* Mg3Pd4Al2 (P-3m1): PET-MAD-S 1.6 (machine-learned potential) lowest optical phonon at the zone centre (negative if imaginary) 78.73 cm⁻¹
* RuAuF6 (P-31c): SevenNet-0 (machine-learned potential) lowest optical phonon at the zone centre (negative if imaginary) -27.73 cm⁻¹
* TaIr2Al5 (I4/mmm): HSE06 lowest optical phonon at the zone centre (negative if imaginary) 98.29 cm⁻¹
* Ni2Cu2InSb (P-6m2): PBEsol lowest optical phonon at the zone centre (negative if imaginary) 22.11 cm⁻¹
* MgZn2F6 (P-31m): CHGNet 0.3.0 (machine-learned potential) lowest optical phonon at the zone centre (negative if imaginary) 107.7 cm⁻¹
* Nb2W3Sn (Cmmm): PET-OMat-S (machine-learned potential) lowest optical phonon at the zone centre (negative if imaginary) 63.73 cm⁻¹
* FePd3 (I4/mmm): LDA lowest optical phonon at the zone centre (negative if imaginary) 151.1 cm⁻¹
* Sn5SSe3Te (I4mm): MACE-MPA-0 (machine-learned potential) lowest optical phonon at the zone centre (negative if imaginary) -81.41 cm⁻¹
* CaCdCu4O6 (P21/m): SevenNet-l3i5 (machine-learned potential) lowest optical phonon at the zone centre (negative if imaginary) 61.90 cm⁻¹
* Ti4Ge2SnPb (P2/m): MACE-MPA-0 (machine-learned potential) lowest optical phonon at the zone centre (negative if imaginary) 35.50 cm⁻¹
* LaCoSiP (P4/nmm): HSE06 lowest optical phonon at the zone centre (negative if imaginary) 65.92 cm⁻¹
* TaNbCo3Ni3 (Amm2): PBEsol lowest optical phonon at the zone centre (negative if imaginary) 115.7 cm⁻¹
* ZnCd4Se5 (I-4): PBEsol lowest optical phonon at the zone centre (negative if imaginary) 49.10 cm⁻¹
* InMoN2 (R-3m): PET-OMAD-S (machine-learned potential) lowest optical phonon at the zone centre (negative if imaginary) -62.30 cm⁻¹
* V5MoSi2 (P-4m2): PET-OMat-S (machine-learned potential) lowest optical phonon at the zone centre (negative if imaginary) 165.2 cm⁻¹
* Ba2Bi2S7 (Imma): MACE-MPA-0 (machine-learned potential) lowest optical phonon at the zone centre (negative if imaginary) -179.7 cm⁻¹